With DFT (r2SCAN), we obtain for HfNdSbO6(10-11) surface (P312, No. 149) a surface energy σ of 1.12 J m-2.
Calculations on a (10-10) slab of Cr2GaC (chromium gallium carbide) (P63/mmc, No. 194) with RPBE yield a RPBE-calculated nitrogen adsorption energy ΔE_N* of -0.22 eV.